Computed values

With r²SCAN+rVV10, we obtain for RuTeSe (P213) a volume of 19.8 Å3/atom.